The (0 0 1) face of ZnAgNiLa₂ (P2₁/m, #11) (13.8 Å thick film) was studied in HSE, where its N(E) within ~0.2 eV of E_F equals 0.620 states/eV per atom.
Within r²SCAN, the (1 1 0) face of Ga₂Mg (I4/mmm, #139) (4.3 Å thick film) (remark: doubtful) is found to have a N(E) within ~0.2 eV of E_F of 0.475 states/eV per atom.
Within r²SCAN+SOC, the (112̄0) face of Hf₂Mg₃ (R3̄m, #166) (11.1 Å thick film) is found to have a N(E) within ~0.2 eV of E_F of 0.644 states/eV per atom.
The (1 0 0) face of AlIn₂Sb₃ (Pmmn, #59) (10.0 Å thick film) was studied in SOGGA, where its N(E) within ~0.2 eV of E_F equals 0.355 states/eV per atom.
The (11-20) surface of Ta4GaGeC2 (P-6m2) (7.9 Å film) was studied in r²SCAN+SOC, where its N(E) within ~0.2 eV of E_F equals 0.451 states/eV per atom.
Within HSE, the (1 1 0) face of TcV (Pm3̄m, #221) (6.3 Å thick film) is found to have a N(E) within ~0.2 eV of E_F of 0.591 states/eV per atom.
Within HSE, the (1 1 0) face of Ni₃IrB₂ (C2/m, #12) (10.1 Å thick film) is found to have a N(E) within ~0.2 eV of E_F of 0.356 states/eV per atom.
GaPdRhBa₂ (P4/nmm, #129) was studied in HSE (remark: doubtful), where its N(E) within ~0.2 eV of E_F equals 0.344 states/eV per atom.
The (1 0 0) face of AlZn₂CaSi (I4̄m2, #119) (4.0 Å thick film) was studied in HSE (remark: doubtful), where its N(E) within ~0.2 eV of E_F equals 0.520 states/eV per atom.
The (1 0 1) face of Ir₂Mo (I4₁/amd, #141) (7.6 Å thick film) was studied in HSE, where its N(E) within ~0.2 eV of E_F equals 0.667 states/eV per atom.
Within GGA-PBEsol, NiCoZr₄ (I422, #97) is found to have a N(E) within ~0.2 eV of E_F of 1.166 states/eV per atom.
Within GGA-PBEsol, a (100)-oriented film of NiPt₃ (t ≈ 8 Å, outermost Ni atoms replaced with Co) is found to have a N(E) within ~0.2 eV of E_F of 1.553 states/eV per atom, a spin polarization near E_F of -27.97 % and a largest atomic spin magnetic moment of 2.088 Bohr magnetons.
A 2D sheet of LaGeI (P3̄m1, #164) (1-layer-thick film) was studied in r²SCAN+D3(BJ) (remark: doubtful), where its N(E) within ~0.2 eV of E_F equals 0.298 states/eV per atom.
Pd₂Ca₂Ge (C2/c, #15) was studied in r²SCAN+SOC, where its N(E) within ~0.2 eV of E_F equals 0.505 states/eV per atom.
Within MS-PBEl, the (0 0 1) face of Nb₂Zr₂C₃ (C2/m, #12) (5.3 Å thick film) is found to have a N(E) within ~0.2 eV of E_F of 0.667 states/eV per atom.
A (100)-oriented film of InSrP (ca. 7 Å thick, in the ordered crystal's own setting) was studied in r²SCAN (remark: doubtful), where its N(E) within ~0.2 eV of E_F equals 0.378 states/eV per atom.
The (110) surface of Ti2RuAu (P4/mmm) (10.7 Å film) was studied in HSE12s+SOC (remark: doubtful), where its N(E) within ~0.2 eV of E_F equals 0.701 states/eV per atom.
The (0 1 0) face of GaNiY (Pnma, #62) (4.2 Å thick film) was studied in rev-vdW-DF2, where its N(E) within ~0.2 eV of E_F equals 0.877 states/eV per atom.
Within mBEEF, the (1 0 1) face of Zn₅Ag₄Pd (P4/mmm, #123) (9.1 Å thick film) is found to have a N(E) within ~0.2 eV of E_F of 0.316 states/eV per atom.
Within HISS, the (0 0 1) face of AlCu₂Co₂ (I4/mmm, #139) (14.2 Å thick film) (remark: doubtful: the cells may be in different spin or electronic states, so their differences needn't come from the stated change) is found to have a N(E) within ~0.2 eV of E_F of 0.243 states/eV per atom, a spin polarization near E_F of -9.73 % and a largest atomic spin magnetic moment of 1.704 Bohr magnetons.
Within v2-sregTM, the (1 1 0) face of RhIr (Pmmn, #59) (8.8 Å thick film) is found to have a N(E) within ~0.2 eV of E_F of 1.292 states/eV per atom.
PtIrLaSi₂ (P4/nmm, #129) was studied in mBEEF, where its N(E) within ~0.2 eV of E_F equals 0.306 states/eV per atom.
Within r²SCAN, the (1 0 0) face of SnInAu₂Ba (I4̄m2, #119) (4.6 Å thick film) (remark: doubtful) is found to have a N(E) within ~0.2 eV of E_F of 0.584 states/eV per atom.
The (1 1 0) face of In₂Ni₂Sr (C2/m, #12) (11.4 Å thick film) was studied in GGA-PBEsol, where its N(E) within ~0.2 eV of E_F equals 0.707 states/eV per atom.